Q: What does PBEsol give for Ca on In's site in bixbyite In2O3 [Ia-3] (C2-symmetric In site, charge +1)?
A: The distance from Ca to O (the 4 nearest O) is 2.24 Å, the stretching force constant between Ca and O (the 4 nearest O) is 4.8 eV/Å², the distance from Ca to O (the 5th to 6th nearest O) is 2.27 Å and the stretching force constant between Ca and O (the 5th to 6th nearest O) is 3.7 eV/Å².